Computed values

Compound; Case; Theory; Remark; Result
Pt on Si's site with added H near the interface of SiO2 on Si0.75Ge0.25(001) strained to Si; 3.4 angstroms inside the Si0.75Ge0.25 from interface 1; HSE06; "one site in one model; one charge is only metastable; not checked against measurements"; "E(+1/0) − EV, with EV of Si0.75Ge0.25 -0.01 eV; E(-1/-2) − EV, with EV of Si0.75Ge0.25 1.10 eV"
H-decorated Au_Si near the interface of a HfO2/SiO2 stack on Si0.75Ge0.25(001) strained to the Si lattice; d = 3.0 Å into Si0.75Ge0.25, measured from interface 1 (SiO2 on the upper (001) face of Si0.75Ge0.25); r2SCAN; "one site in one model; not checked against measurements"; E(0/-1) − EV, with EV of Si0.75Ge0.25 0.38 eV